DFT results

Calculations on a (11-20) slab of hexagonal ScMoSi (P-62m, hexagonal) with r2SCAN yield a surface energy σ of 2.00 J m-2.